First-principles data

When chalcopyrite BeSnAs2 [I-42d] is calculated with r2SCANh, of the electrons alone, at long wavelengths, the birefringence Δn is 0.089 and the RI is 3.269.

When FeSrSbO₅ [C2/c, No. 15] is calculated with HSE06, on the structure from r2SCAN, of the electrons alone, at long wavelengths, the birefringence Δn is 0.108 and the RI is 1.921.